trigonal KTl3Co2Cl8 in No. 164 by r2SCAN+U+rVV10 -> energy of formation -1.21 eV per atom